First-principles data

1. Sc2YInO6 [R3]: SevenNet-l3i5 (machine-learned potential) bulk modulus 152 GPa
2. Ru1 Sc1, film, in (110) orientation,, approx. thickness 9 Å, Al instead of the outermost Sc: DFT (PBEsol) density of states within about 0.2 eV of the Fermi level 1.051 states/eV per atom
3. Pb₂ZrTiO₆ (lead zirconate titanate 50/50) [Pm, #6], nitrogen incorporated on the oxygen sublattice (next to 2 Zr), 1 out of 18: SevenNet-0 (machine-learned potential) (remark: doubtful: it relaxed to a cell whose proportions differ from the given one's by over 8%) substitution energy 4.54 eV
4. K₂PdCl₄ (potassium chloropalladite) [P4/mmm, #123], neutral vacancy on the chlorine sublattice, simulation box of 28 atoms: optB86b-vdW net spin moment of the cell 0.999 μB, largest spin moment on one atom 0.593 μB
5. SnPtS2Se2 [Pm], sheet, 2 layers: DFT (PBE) (remark: doubtful: the k-points may have missed a band edge, or a crossing of bands) mean electron effective mass 1.41 electron masses
6. AuBi2 [Fm-3m], (111) surface, 12.3 Å film: PW91 density of states within about 0.2 eV of the Fermi level 0.590 states/eV per atom
7. S1 Se1 Sn1 [P1, #1], 2D form, thickness of 2 layers: r2SCAN+D3(BJ) (remark: doubtful) ionization potential 6.64 eV
8. t-zirconium(IV) oxide: HSE06@PBE computed band gap 6.09 eV [expt.: band gap = 5.8 eV (tetragonal)]